First-principles data

With r2SCAN+rVV10, we obtain for Cl6 Er1 K2 Na1 (P2_1/c) a NN Er–Cl separation of 2.60 Å, a NN Na–Cl separation of 2.72 Å and a NN K–Cl separation of 3.10 Å. Calculations on Ba2 In1 Pt4 Sb3 (P-4m2) with DFT-r2SCAN yield a NN Pt–Sb separation of 2.71 Å, a NN Pt–In separation of 2.73 Å and a NN Ba–Pt separation of 3.54 Å. With DFT-r2SCAN, we obtain for Al1 Mn5 Rh6 (Immm) a NN Rh–Al separation of 2.59 Å and a NN Mn–Rh separation of 2.61 Å. Calculations on C10H12Cu2N10O2 (P2_1/c) with r2SCAN+rVV10 yield a NN N–H separation of 1.02 Å, a NN C–H separation of 1.09 Å, a NN C–N separation of 1.17 Å, a NN C–O separation of 1.27 Å and a NN Cu–N separation of 1.93 Å. With r2SCAN+rVV10, we obtain for Ce1 Cl6 Li1 Na1 (P-31c) a NN Li–Cl separation of 2.56 Å, a NN Ce–Cl separation of 2.63 Å and a NN Na–Cl separation of 2.79 Å. Calculations on C16H19NO4 (P2_1) with r2SCAN+rVV10 yield a NN H–O separation of 0.99 Å, a NN C–H separation of 1.08 Å, a NN C–O separation of 1.22 Å, a NN C–N separation of 1.29 Å and a nearest-neighbour spacing d(C–C) of 1.35 Å. Calculations on Cs2 F6 Mo1 Na1 (Fm-3m) with r2SCAN+U yield a NN Mo–F separation of 2.08 Å, a NN Na–F separation of 2.35 Å and a NN Cs–F separation of 3.13 Å. With DFT-r2SCAN, we obtain for As1 Co1 Te1 (Pbca) a NN Co–As separation of 2.36 Å and a NN Co–Te separation of 2.53 Å. With DFT-r2SCAN, we obtain for In1 Ni1 Rh1 Zn1 (F-43m) a NN Ni–In separation of 2.65 Å and a NN Rh–Zn separation of 2.65 Å. Calculations on Ge1 Ni6 Zn5 (Immm) with DFT-r2SCAN yield a NN Ni–Ge separation of 2.43 Å and a NN Ni–Zn separation of 2.46 Å. Calculations on Ba1 P1 Rh1 (P2_13) with DFT-r2SCAN yield a NN Rh–P separation of 2.33 Å and a NN Ba–Rh separation of 3.05 Å. Calculations on As1 Hf3 P2 (P6_3/mmc) with DFT-r2SCAN yield a NN Hf–P separation of 2.58 Å and a NN Hf–As separation of 2.74 Å.